Computed values

formula; space group; functional; result
C20H14Cl6Hg3N4; P-1; r2SCAN+rVV10; "number of electrons in occupied 1s states per H atom 0.7; mean energy of the filled hydrogen 1s states measured from the valence band edge -5.63 eV; number of electrons in occupied 3p states per Cl atom 5.6; mean energy of the filled chlorine 3p states measured from the valence band edge -1.78 eV"
Sc8Ge3SiTe4; R-3m; r2SCAN meta-GGA; "number of electrons in occupied 3d states per Sc atom 1.8; barycentre of the filled part of the Sc 3d band referenced to the Fermi energy -2.07 eV; number of electrons in occupied 4s states per Ge atom 1.5; barycentre of the filled part of the Ge 4s band referenced to the Fermi energy -8.12 eV; number of electrons in occupied 4p states per Ge atom 3.4; barycentre of the filled part of the Ge 4p band referenced to the Fermi energy -1.64 eV"